Computed values

At the r²SCAN level, Ca2P2Se6 (P21/c, No. 14) shows a strongest infrared line of 448 cm-1, a strongest infrared line's intensity of 372 km/mol, a total infrared intensity of 2140 km/mol and a highest polar longitudinal frequency of 475 cm-1.
According to r²SCAN, marcasite-type iron diselenide has an isochoric specific heat at 298 K of 0.317 J/(g K).